Computed values

AM05 gives a wurtzite aluminum phosphide(10-10) slab (6.7 Å thick layer) an electron affinity of 3.77 eV.